| compound | symmetry | system | theory | remark | ΔE_sub [eV] |
|---|---|---|---|---|---|
| Ga5Al2As7 | Cm, no. 8 | Zn_Ga (site 2 of 5), 1 in 15 | PBE+D3(BJ) | doubtful: it includes the strain energy of another functional's geometry | 0.79 |
| YSc2InN4 | I-4m2, no. 119 | C_N (next to 1 In, 3 Sc and 2 Y), 1 in 16 | PBE | - | 3.50 |
| InGaNSb | R3m, no. 160 | Si_Ga, 1 in 7 | MACE-MPA-0 (machine-learned potential) | - | -0.19 |
| beta-TiBr3 | P63/mcm | Hf substituting for Ti, 1 in 6 | MACE-MPA-0 (machine-learned potential) | doubtful: it includes the strain energy of another functional's geometry | -0.78 |
| rocksalt magnesium oxide | - | F_O, 1 in 16 | SevenNet-0 (machine-learned potential) | - | 1.63 |
| cubic barium zirconate | - | Sr_Ba, 1 in 8 | PBEsol | - | 0.19 |
| TiCrC2 | R-3m, no. 166 | Fe_Cr, 1 in 7 | PBEsol | - | 1.03 |
| InAlN2 | P3m1, no. 156 | C_N (next to 3 Al and 1 In), 1 in 18 | vdW-DF-C09 | doubtful: it includes the strain energy of another functional's geometry | 4.36 |
| 2H-MoSSe | P63mc | I substituting for S, under +1.5% of biaxial strain in the (0001) plane, 1 in 8 | optB88-vdW | doubtful: it includes the strain energy of another functional's geometry | 1.90 |
| SnPb2Se2Te | C2/m, no. 12 | Sb_Sn, 1 in 5 | PET-MAD-S 1.6 (machine-learned potential) | - | 0.84 |
| chalcopyrite CuInSe2 | I-42d | Sn substituting for In, 1 in 8 | PET-MAD-S 1.6 (machine-learned potential) | - | 1.21 |
| HfZrTiSe6 | P3m1, no. 156 | Nb_Zr, 1 in 4 | PET-OMAD-S (machine-learned potential) | doubtful: it includes the strain energy of another functional's geometry | 1.56 |
| tin diselenide | I4_1/amd, no. 141 | Bi_Sn, 1 in 8 | MACE-MPA-0 (machine-learned potential) | - | 0.49 |
| NbMoSe4 | P-6m2 | As substituting for Se (next to 3 Nb), 1 in 16 | PBE+D3(BJ) | - | 1.62 |
| W4GeSi7 | Amm2, no. 38 | As_Si (site 3 of 5), 1 in 14 | revPBE | doubtful: it includes the strain energy of another functional's geometry | 1.19 |
| chromium tantalate | Cmmm, no. 65 | Nb_Ta, 1 in 4 | PBEsol | - | 0.49 |
| sodium iodide | I4/mmm, no. 139 | Sr_Na, under -1.2% of biaxial strain in the (001) plane, 1 in 16 | PET-OMat-S (machine-learned potential) | - | -0.04 |
| Ti4Co4SbAs3 | P-43m | Sc substituting for Ti (site 1 of 2), 1 in 8 | PBE | - | 0.39 |
| Y2ScGaN4 | R3m | Pb substituting for Ga, 1 in 4 | r2SCAN+rVV10+SOC | doubtful: it includes the strain energy of another functional's geometry | 3.02 |
| Li2MgBi | P4/mmm, no. 123 | Pb_Bi, 1 in 8 | r2SCAN+rVV10 | - | 0.74 |
| α-silicon nitride | - | Ge_Si (site 2 of 2), 1 in 12 | PBE+D3(BJ) | doubtful: it includes the strain energy of another functional's geometry | 2.55 |
| WMoS2Se2 | P-6m2 | Nb substituting for Mo, 1 in 4 | PET-OMat-S+D3(BJ) (machine-learned potential) | - | -0.73 |
| cubic silver oxide | - | Cl_O, 1 in 8 | vdW-DF-cx | doubtful | 1.23 |
| HgZnSeTe | R3m, no. 160 | P_Te, 1 in 7 | PBEsol | - | 0.50 |